Compound; Space group; Functional; Remark; Undoped Seebeck coefficient with scattering by density of states (900 K) [μV/K]
ordered Mg0.5Cd0.5Te0.5Se0.5; R3m; r2SCAN + SOC; -; -709
Sr8P5F; I-4; r2SCAN + SOC; -; -706
RhF3; R-3c; r2SCAN + SOC; The undoped crystal's own electrons and holes change the coefficient by 10 μV/K or more up to 10¹⁸ per cm³ at 900 K, and the second set's often at heavier doping and lower temperature too. Those values hang on the gap, and on giving electrons and holes the same relaxation time. r2SCAN usually makes a gap too narrow. HSE06 gives these bands a gap of 3.12 eV; -214
PaOBr3; C2/m; r2SCAN + SOC; -; 889